DFT results

| compound | theory | remark | result |
|---|---|---|---|
| single Sn atom adsorbed on the pristine β-Si3N4(0001) surface | r2SCAN+rVV10 | the surface is metastable, as it has a lower form | d_TS(ad–N), shortest, lowest-barrier hop 2.25 angstrom; transition-state height above the clean surface's topmost atom, for the lowest-barrier hop 0.87 angstrom; Bader charge in the transition state (TS) of the easiest hop 1.15 e; magnitude of the Hirshfeld atomic spin population N↑ − N↓ of the adatom at the easiest hop's saddle point 0.01 μB |
| single-atom Al on monolayer h-BN | r2SCAN+rVV10 | - | adatom–N bond length (shortest) at the most stable site 2.69 angstrom; perpendicular height over the clean surface's highest atom, in the most favorable site 2.77 angstrom; Bader partial charge at the energetically preferred site 0.11 e; absolute Hirshfeld spin moment of the adatom at its most stable site 0.75 μB |
| Nb monomer on bare GaN(10-10) | r2SCAN+rVV10 | the adatom is metastable, as it's lower once it enters or rearranges the surface | adatom–N bond length (shortest) at the most stable site 1.94 angstrom; perpendicular height over the clean surface's highest atom, in the most favorable site 1.26 angstrom; Bader partial charge at the energetically preferred site 1.48 e; absolute Hirshfeld spin moment of the adatom at its most stable site 0.92 μB |
| Sb monomer on bare AlN(10-10) | r2SCAN+rVV10 | - | d_TS(ad–N), shortest, lowest-barrier hop 2.47 angstrom; transition-state height above the clean surface's topmost atom, for the lowest-barrier hop 1.89 angstrom; Bader charge in the transition state (TS) of the easiest hop -0.14 e; magnitude of the Hirshfeld atomic spin population N↑ − N↓ of the adatom at the easiest hop's saddle point 0.40 μB |